Simulation summary

Formula & Symmetry & Theory & Remark & Energy relative to the zinc blende structure [meV/atom] \\
\hline
wurtzite Si0.5Ge0.5 & - & PET-MAD-S 1.6 (machine-learned potential) & - & 17.12 \\
rock-salt MgSe & Fm-3m & SCAN & - & 12.43 \\
zinc monoselenide (ZnSe) & P63/mmc & r²SCAN+D3(BJ) & doubtful: it includes the strain energy of another functional's geometry & 311.4 \\
wurtzite gallium(III) antimonide & - & HSE06 & doubtful: it includes the strain energy of another functional's geometry & 11.04 \\
boron monophosphide (BP) & R-3m & MS2 & - & 113.1 \\
WZ aluminium arsenide & - & PBEsol+SOC & doubtful: it includes the strain energy of another functional's geometry & 4.95 \\